First-principles data

Within PBE, hexagonal CsBa2AsBr2 (P-6m2, no. 187) (biaxially strained by +1.5% in the (0001) plane, cell otherwise fixed) is found to have an energy relative to the unstrained cell of 2.841 meV/atom and a mean in-plane stress, positive in tension of 0.699 GPa.
wurtzite gallium mononitride (P6_3mc, no. 186) (+3.6% isotropic strain within the (11-20) plane) was studied in GFN1-xTB (tight binding), where its energy relative to the unstrained cell equals 19.67 meV/atom and its mean in-plane stress, positive in tension equals 6.420 GPa.
ferroelectric orthorhombic zirconium(IV) oxide (-1.5% uniaxial deformation along [010]) was studied in PET-MAD-S 1.6 (machine-learned potential), where its energy relative to the unstrained cell equals 2.324 meV/atom and its uniaxial stress, positive in tension equals -4.437 GPa.
Within LDA, monoclinic CeYCo4Si4 (C2/m, no. 12) (-2% isotropic strain within the (001) plane) is found to have an energy relative to the unstrained cell of 11.45 meV/atom and a mean in-plane stress, positive in tension of -6.562 GPa.
orthorhombic Cd3TeS2 (Cmc2_1, no. 36) (+2.4% uniaxial deformation along [100]) was studied in r2SCAN, where its energy relative to the unstrained cell equals 2.056 meV/atom and its uniaxial stress, positive in tension equals 1.039 GPa.
Within GFN1-xTB (tight binding), fluorite-type CoSi2 (Fm-3m) (+3% biaxial strain in the (001) plane) is found to have an energy relative to the unstrained cell of 12.70 meV/atom and a mean in-plane stress, positive in tension of 4.896 GPa.
rhombohedral Pt3Pb2TeS (R3m, no. 160) (ε = -1.5% along [0001], all other strain components zero) was studied in PBE, where its energy relative to the unstrained cell equals 1.856 meV/atom and its uniaxial stress, positive in tension equals -1.728 GPa.
trigonal Ni2In3 (P-3m1, no. 164) (+1% isotropic strain within the (0001) plane) was studied in PBE (remark: doubtful), where its energy relative to the unstrained cell equals 2.171 meV/atom.
CsBiRe2O8 (P-3m1) (-3% biaxial strain in the (0001) plane) was studied in PET-OMAD-S (machine-learned potential), where its energy relative to the unstrained cell equals 3.492 meV/atom and its mean in-plane stress, positive in tension equals -0.745 GPa.
Within SevenNet-0 (machine-learned potential), TaNb3C2N2 (C2/m) (+3% biaxial strain in the (100) plane) is found to have an energy relative to the unstrained cell of 19.91 meV/atom and a mean in-plane stress, positive in tension of 9.508 GPa.
Within PET-OMat-S (machine-learned potential), tetragonal ordered Ge0.5Si0.5O2 (I-4, no. 82) (biaxially strained by +1.5% in the (110) plane, cell otherwise fixed) is found to have an energy relative to the unstrained cell of 1.978 meV/atom and a mean in-plane stress, positive in tension of 1.244 GPa.
rhombohedral nickel subselenide (biaxially strained by -1.5% in the (0001) plane, cell otherwise fixed) was studied in CHGNet 0.3.0 (machine-learned potential), where its energy relative to the unstrained cell equals 4.590 meV/atom and its mean in-plane stress, positive in tension equals -3.616 GPa.
orthorhombic elemental selenium (Se) (Pmma, no. 51) (biaxially strained by +3% in the (001) plane, cell otherwise fixed) was studied in r2SCAN+D3(BJ) (remark: doubtful), where its energy relative to the unstrained cell equals 20.39 meV/atom.
Within Stillinger-Weber (force field), HgZn3S4 (Pm) (+1% biaxial strain in the (010) plane) is found to have an energy relative to the unstrained cell of 1.453 meV/atom and a mean in-plane stress, positive in tension of 1.062 GPa.
Within SevenNet-0 (machine-learned potential), Ge2STe (Cm) (-1.2% uniaxial strain along [100]) (remark: doubtful: it relaxed to a cell whose proportions differ from the given one's by over 8%) is found to have an energy relative to the unstrained cell of 0.299 meV/atom and a uniaxial stress, positive in tension of -0.184 GPa.
Pt2GeSi (Pmn21) (+1% biaxial strain in the (010) plane) was studied in PBE (remark: doubtful: it includes the strain energy of another functional's geometry), where its energy relative to the unstrained cell equals -2.662 meV/atom.
Within rigid-ion Morse (force field), tetragonal BST 50/50 (BaSrTi2O6) (P4/mmm, no. 123) (-0.5% isotropic strain within the (110) plane) is found to have an energy relative to the unstrained cell of 0.693 meV/atom and a mean in-plane stress, positive in tension of -1.785 GPa.
Within optB88-vdW, tetragonal Mg2GaVP4 (I-4, no. 82) (+1% isotropic strain within the (100) plane) is found to have an energy relative to the unstrained cell of 0.925 meV/atom and a mean in-plane stress, positive in tension of 0.656 GPa.
orthorhombic Mn7FeNi8 (Fmmm, no. 69) (+0.5% uniaxial deformation along [100]) was studied in PET-OMat-S (machine-learned potential) (remark: doubtful), where its energy relative to the unstrained cell equals 0.025 meV/atom and its uniaxial stress, positive in tension equals 0.138 GPa.
Within PBE, an atomically thin sheet of PtPdSe2S2 (ε_biax = -0.8% in plane) is found to have an energy relative to the unstrained cell of 1.719 meV/atom and a mean in-plane stress, positive in tension of -1.079 N/m.
Within PBE+D3(BJ), alpha-SnO (P4/nmm) (+2.4% biaxial strain in the (001) plane, other dimensions held) is found to have an energy relative to the unstrained cell of 9.683 meV/atom and a mean in-plane stress, positive in tension of 3.833 GPa.
Within PET-OMAD-S (machine-learned potential), hexagonal Ti2PBr (P-6m2, no. 187) (-1% isotropic strain within the (0001) plane) is found to have an energy relative to the unstrained cell of 1.212 meV/atom and a mean in-plane stress, positive in tension of -1.105 GPa.
rutile SnO2 (P42/mnm) (-3% uniaxial strain along [001]) was studied in PBEsol, where its energy relative to the unstrained cell equals 11.12 meV/atom and its uniaxial stress, positive in tension equals -9.700 GPa.
monoclinic ordered Ga0.5Al0.5N (Cm, no. 8) (-1% isotropic strain within the (001) plane) was studied in SevenNet-l3i5+D3(BJ) (machine-learned potential), where its energy relative to the unstrained cell equals 2.369 meV/atom and its mean in-plane stress, positive in tension equals -3.544 GPa.